## hexagonal GaN, Mg–vacancy complex (Mg<sub>Ga</sub>–V<sub>N</sub>), net spin 1 μB at charge +1 and 0 μB at charge 0
HSE06 results
remark: one charge is never the lowest (negative U)
trap level E<sub>t</sub> − E<sub>v</sub> (1+/0): 0.79 eV
donor ionization energy (1+/0): 2.43 eV

## ordered Hf<sub>0.5</sub>Zr<sub>0.5</sub>O<sub>2</sub> (Pc, monoclinic), N-on-O substitution (N<sub>O</sub>), on the O site with 2 Hf + 2 Zr neighbours at a mean 2.19 Å, net spin 1 μB at charge +4 and 0 μB at charge +3
HISS results
remark: it has rearranged away from the named sites; one charge is never the lowest (negative U); this method missed its lab check
trap level E<sub>t</sub> − E<sub>v</sub> (4+/3+): 1.65 eV
trap depth E<sub>c</sub> − E<sub>t</sub> (4+/3+): 4.85 eV

## cubic ordered Ga<sub>0.75</sub>Al<sub>0.25</sub>P (P-43m, cubic), F-on-P substitution (F<sub>P</sub>), an ordered alloy
G0W0 from r2SCAN + r2SCAN relaxation energies results
remark: a charge may not be stable; not converged with the cell's size; not checked against measurements
trap level E<sub>t</sub> − E<sub>v</sub> (0/2−): 2.31 eV

## zinc-blende Si<sub>0.5</sub>Ge<sub>0.5</sub> (F-43m, cubic), Ga–vacancy complex (Ga<sub>Si</sub>–V<sub>Ge</sub>), an ordered alloy, net spin 0 μB at charge +1 and 1 μB at charge 0
r²SCAN results
remark: the same atoms are lower as another defect; one charge would lose its carrier to a band; this method missed its lab check
trap level E<sub>t</sub> − E<sub>v</sub> (1+/0): -0.03 eV
donor ionization energy (1+/0): 0.81 eV